First-principles data

We ran r²SCAN on Ta (tantalum) [Im-3m] ((111) equi-biaxial tensile straining with free Poisson relaxation perpendicular to the plane) (remark: past the first instability in r2SCAN) and found that its volume change (at 8% biaxial strain) is 7.9 %, its volume change (at 10% biaxial strain) is 10.7 %, its volume change (at 12% biaxial strain) is 13.9 %, its volume change (at 14% biaxial strain) is 17.3 %, its volume change (at 16% biaxial strain) is 20.8 % and its volume change (at 18% biaxial strain) is 24.4 %.
We ran r²SCAN on Ru (ruthenium) [Fm-3m] (under uniaxial tension along [111], all other stress components relaxed) (remark: past the first instability in r2SCAN) and found that its volume change (at 20% tensile strain) is 13.7 %, its volume change (at 22.5% tensile strain) is 15.4 % and its volume change (at 25% tensile strain) is 16.9 %.
We ran r²SCAN on TaN [P-6m2] (WC-type structure, under a constant hydrostatic pressure of 4 GPa, in tension along [0001], other stresses relaxed, stress and strain counted from the hydrostatic state) (remark: past the first instability in r2SCAN) and found that its volume change (at 17.5% tensile strain) is 13.2 %, its volume change (at 20% tensile strain) is 15.4 %, its volume change (at 22.5% tensile strain) is 17.7 %, its volume change (at 25% tensile strain) is 19.9 %, its volume change (at 27.5% tensile strain) is 22.3 % and its volume change (at 30% tensile strain) is 24.7 %.
When NiSi (nickel monosilicide) [Pnma] (MnP-type, b < a < c, uniaxial compression along [010], all other stress components relaxed) is calculated with r²SCAN, the volume change (at 6% compressive strain) is -0.5 %.
When W (tungsten) [Im-3m] ((111) equi-biaxial tensile straining with free Poisson relaxation perpendicular to the plane) is calculated with r²SCAN (remark: past the first instability in r2SCAN), the volume change (at 24% biaxial strain) is 38.9 %.
We ran r²SCAN on SiO2 (silica) [P3121] (α-quartz structure, uniaxial strain perpendicular to the (10-10) plane, in-plane lattice parameters fixed) and found that its volume change (at 1.2% tensile strain) is 1.2 %, its volume change (at 3% tensile strain) is 3.0 %, its volume change (at 6% tensile strain) is 6.0 %, its volume change (at 7.5% tensile strain) is 7.5 %, its volume change (at 9% tensile strain) is 9.0 % and its volume change (at 12% tensile strain) is 12.0 %.
We ran r²SCAN on a periodically ordered alloy containing 1 Cd_Al per 8 Al lattice sites in AlN (aluminum nitride) [P63mc] (wurtzite phase, neutral Al7CdN8 cell with P3m1 symmetry, sheared on the (10-10) plane in the [-12-10] direction, all other stresses relaxed to zero) and found that its volume change (at 21% shear strain) is -1.8 %, its volume change (at 24.5% shear strain) is -2.7 %, its volume change (at 26.2% shear strain) is -3.3 % and its volume change (at 28% shear strain) is -4.0 %.
When WSi2 (tungsten disilicide) [I4/mmm] (C11b lattice, shear plane (110), shear direction [1-11], 8 GPa isotropic pressure maintained, all other σij relaxed, σ and ε taken from the pressurized state) is calculated with r²SCAN, the volume change (at 21% shear strain) is 2.4 %, the volume change (at 24.5% shear strain) is 3.1 % and the volume change (at 28% shear strain) is 3.9 %.
When Ge (germanium) [Fd-3m] (under uniaxial tension along [110], all other stress components relaxed) is calculated with r²SCAN, the volume change (at 15% tensile strain) is 8.0 %, the volume change (at 17.5% tensile strain) is 8.8 %, the volume change (at 20% tensile strain) is 8.7 %, the volume change (at 22.5% tensile strain) is 8.5 %, the volume change (at 25% tensile strain) is 8.0 % and the volume change (at 27.5% tensile strain) is 6.8 %.
We ran r²SCAN on Mo (molybdenum) [Im-3m] (uniaxial tension along [100] superimposed on a constant hydrostatic tensile stress of 2 GPa, other stress components relaxed, stress and strain relative to the hydrostatic state) and found that its volume change (at 1% tensile strain) is 0.5 %, its volume change (at 2.5% tensile strain) is 1.3 %, its volume change (at 5% tensile strain) is 2.6 %, its volume change (at 7.5% tensile strain) is 3.8 %, its volume change (at 10% tensile strain) is 4.8 % and its volume change (at 12.5% tensile strain) is 5.5 %.
When GaN (gallium nitride) [P63mc] (wurtzite-type, equal biaxial tensile strain parallel to (10-10), out-of-plane lattice parameter optimized) is calculated with r²SCAN, the volume change (at 12% biaxial strain) is 18.3 %.
When Nb (niobium) [Im-3m] (under uniaxial tension along [100], all other stress components relaxed) is calculated with r²SCAN (remark: past the first instability in r2SCAN), the volume change (at 20% tensile strain) is 6.3 %.
We ran r²SCAN on MgO (magnesium oxide) [Fm-3m] (shear plane (111), shear direction [11-2], remaining stresses zero) (remark: past the first instability in r2SCAN) and found that its volume change (at 42% shear strain) is 20.5 %, its volume change (at 45.5% shear strain) is 23.7 % and its volume change (at 49% shear strain) is 27.1 %.
When ZnO (zinc oxide) [P63mc] (hexagonal wurtzite, shear plane (10-10), shear direction [-12-10], cell otherwise free to deform) is calculated with r²SCAN, the volume change (at 1.4% shear strain) is 0.0 %, the volume change (at 3.5% shear strain) is -0.1 %, the volume change (at 7% shear strain) is -0.3 %, the volume change (at 10.5% shear strain) is -0.6 %, the volume change (at 14% shear strain) is -1.2 % and the volume change (at 17.5% shear strain) is -1.9 %.
When TiSi2 [Fddd] (C54 structure, axes b < a < c, in tension along [010], other stresses relaxed) is calculated with r²SCAN, the volume change (at 1% tensile strain) is 0.8 %, the volume change (at 2.5% tensile strain) is 1.9 %, the volume change (at 5% tensile strain) is 3.9 %, the volume change (at 7.5% tensile strain) is 6.0 %, the volume change (at 10% tensile strain) is 8.0 % and the volume change (at 12.5% tensile strain) is 10.1 %.
We ran r²SCAN on SiC (silicon carbide) [F-43m] (under uniaxial tension along [100], all other stress components relaxed) and found that its volume change (at 1% tensile strain) is 0.5 %, its volume change (at 2.5% tensile strain) is 1.3 %, its volume change (at 5% tensile strain) is 2.8 %, its volume change (at 7.5% tensile strain) is 4.4 %, its volume change (at 10% tensile strain) is 6.2 % and its volume change (at 12.5% tensile strain) is 8.1 %.
When a periodically ordered alloy containing 1 Sb_As per 8 As lattice sites in GaAs (gallium arsenide) [F-43m] (charge-neutral Ga8As7Sb cell with F-43m symmetry, sheared on the (111) plane in the [11-2] direction, remaining stresses relaxed to zero) is calculated with r²SCAN, the volume change (at 42% shear strain) is -4.8 % and the volume change (at 45.5% shear strain) is -5.9 %.
We ran r²SCAN on Al2O3 (alumina) [R-3c] (corundum phase, relaxed shear deformation on the (0001) plane in the [-1100] direction) and found that its volume change (at 1.4% shear strain) is 0.0 %, its volume change (at 3.5% shear strain) is 0.1 %, its volume change (at 7% shear strain) is 0.4 %, its volume change (at 10.5% shear strain) is 1.0 %, its volume change (at 14% shear strain) is 1.9 % and its volume change (at 17.5% shear strain) is 3.1 %.
We ran r²SCAN on RuAl (ruthenium aluminide) [Pm-3m] (shear plane (110), shear direction [001], constant isotropic confining pressure 8 GPa, all other stresses relaxed, stress and strain zeroed after pressurization) (remark: run without spin, though a magnetic state lies lower at the highest stress) and found that its volume change (at 1.4% shear strain) is 0.0 %, its volume change (at 3.5% shear strain) is 0.1 %, its volume change (at 7% shear strain) is 0.3 %, its volume change (at 10.5% shear strain) is 0.6 %, its volume change (at 14% shear strain) is 1.1 % and its volume change (at 17.5% shear strain) is 1.7 %.
When TiN (titanium nitride) [Fm-3m] (shear plane (111), shear direction [-1-12], remaining stresses zero) is calculated with r²SCAN (remark: past the first instability in r2SCAN), the volume change (at 17.5% shear strain) is 2.4 %, the volume change (at 21% shear strain) is 3.5 %, the volume change (at 24.5% shear strain) is 4.7 % and the volume change (at 28% shear strain) is 6.0 %.
When Au [Fm-3m] (in tension along [111], other stresses relaxed) is calculated with r²SCAN (remark: past the first instability in r2SCAN), the volume change (at 7.5% tensile strain) is 2.3 %, the volume change (at 10% tensile strain) is 3.4 %, the volume change (at 12.5% tensile strain) is 4.7 %, the volume change (at 15% tensile strain) is 6.0 %, the volume change (at 16.7% tensile strain) is 7.1 % and the volume change (at 17.5% tensile strain) is 7.5 %.
When a periodically ordered alloy containing 1 Sb_Si per 16 Si lattice sites in Si (silicon) [Fd-3m] (cell formula Si15Sb, SG F-43m, charge 0, tensile axis [111], other σij = 0) is calculated with r²SCAN, the volume change (at 1% tensile strain) is 0.5 %, the volume change (at 2.5% tensile strain) is 1.3 %, the volume change (at 5% tensile strain) is 2.8 %, the volume change (at 7.5% tensile strain) is 4.5 %, the volume change (at 10% tensile strain) is 6.5 % and the volume change (at 12.5% tensile strain) is 8.4 %.
We ran r²SCAN on C (carbon) [Fd-3m] ([100] tensile test at a constant confining pressure of 8 GPa, other stresses relaxed, stress and strain measured from the hydrostatically compressed state) and found that its volume change (at 15% tensile strain) is 13.8 %, its volume change (at 17.5% tensile strain) is 16.5 %, its volume change (at 20% tensile strain) is 19.5 %, its volume change (at 22.5% tensile strain) is 22.6 %, its volume change (at 25% tensile strain) is 25.7 % and its volume change (at 27.5% tensile strain) is 29.0 %.
When MoSi2 (molybdenum disilicide) [I4/mmm] (C11b structure, uniaxial tension along [101], all other stress components relaxed) is calculated with r²SCAN, the volume change (at 1% tensile strain) is 0.7 %, the volume change (at 2.5% tensile strain) is 1.7 %, the volume change (at 5% tensile strain) is 3.5 %, the volume change (at 7.5% tensile strain) is 5.4 % and the volume change (at 10% tensile strain) is 7.1 %.